First-principles data

At the r2SCAN level, Li2Ga7 [Cm] shows a bulk modulus of 54 GPa.
At the r2SCAN level, Y2O2(O2) [C2/m] shows a calculated band gap of 4.36 eV.